DFT results

Calculations on aqueous [Ca(C4H4O6)(OH)(H2O)4]⁻ (distorted octahedral, singlet, ligand bound by 1 carboxyl O, protonated at alcohol O ×2; ligand, in any protonation state: L-tartrate) with B3LYP-D4/C-PCM with no outer waters yield a Ca-O(carboxy) bond length of 2.361 Å, a Ca–OH bond length of 2.169 Å, a shortest Ca–OH2 bond length of 2.411 Å and a d_max(Ca–OH2) of 2.452 Å.